A V_Te^× center in Y5SnTe4 (space group I4/m) (30-atom cell) was studied in r2SCAN meta-GGA, where its average outward movement of the atoms coordinating the defect site equals -0.090 Å and its largest displacement magnitude among host-lattice atoms equals 0.119 Å.
A V_Al^× center in TiAuAl2 (space group P4/mmm) (32-atom cell) was studied in r2SCAN meta-GGA, where its average outward movement of the atoms coordinating the defect site equals -0.031 Å and its largest displacement magnitude among host-lattice atoms equals 0.068 Å.
Within PBE0, an As_S center (site 1 of 2) in zirconium disulphide (space group P63mc) (1 in 16) (remark: doubtful: the k-mesh, or the interpolation on it, may be too coarse) is found to have a computed maximum gap around the Fermi energy of 1.181 eV, a M_tot per cell of 0.000 Bohr magnetons and a largest local magnetic moment (spin contribution) of 0.000 Bohr magnetons. As measured, undoped ZrS2 (phase not stated) has a band gap of 1.68 eV (indirect).
KAlSTe (space group I212121) was studied in DD-r2SCANH, where its computed band gap equals 4.60 eV.
A Pb_Sn center in SnGe2Si5 (space group Amm2) (1 in 4) was studied in WC (remark: doubtful: it includes the strain energy of another functional's geometry), where its ΔE_sub equals 0.79 eV.
Within r2SCAN+D4, AgInBi (space group Immm) is found to have an electronic DOS in a window of about ±0.2 eV centered on the Fermi energy of 0.399 states/eV per atom.
The (110) facet of scandium orthoniobate (space group C2/m) (11.1 Å film) was studied in HISS+SOC, where its E_vac − E_VBM equals 8.65 eV.
Within HSE06 hybrid DFT, the (100) facet of BaIrRhB2 (space group I-4m2) (7.8 Å film) (remark: doubtful: it includes the strain energy of another functional's geometry) is found to have an E_surf of 1.56 J/m^2.
The (110) facet of NbMo (space group Fd-3m) (9.0 Å film) was studied in HSE06 hybrid DFT (remark: doubtful), where its electronic DOS in a window of about ±0.2 eV centered on the Fermi energy equals 0.705 states/eV per atom.
Within HSE06 hybrid DFT, the (110) facet of Ni3AsS (space group Pmc21) (9.5 Å film) is found to have an electronic DOS in a window of about ±0.2 eV centered on the Fermi energy of 0.407 states/eV per atom.
A Cd_Sc center in ScIn2AlN4 (space group Amm2) (1 in 4) was studied in MACE-MPA-0 (machine-learned potential), where its ΔE_sub equals 4.78 eV.
A V_Ge^× center (site 1 of 2) in GeSi2 (space group P2/m) (48-atom cell) was studied in HSE06 hybrid DFT, where its computed maximum gap around the Fermi energy equals 0.316 eV and its computed gap between the highest occupied and lowest unoccupied levels equals 0.000 eV.